{"formula": "Sr5Cr3O12F", "sg": "P21", "xc": "r²SCAN+U shifted to the HSE06 gap", "calculated absorption onset relative to the band gap [eV]": 0.04, "direct-transition absorption onset at α = 10 × 10⁴ cm⁻¹ [eV]": 4.88, "linear absorption coefficient (direct transitions, 589 nm) [per μm]": 0.00, "ideal PCE at 0.5 μm absorber thickness (direct transitions only) [%]": 9.8}